First-principles data

When a B_Ge center in Ge (at the measured lattice, charge -1, atom: Ge with 1 B at 2.14 Å and 3 Ge at 2.48 to 2.49 Å, 2.1 Å from the defect) is calculated with DFT-r2SCAN, the net Bader charge on Ge in the ground state is 0.12 e and the Δq_Bader(Ge) relative to the pristine bulk is 0.12 e.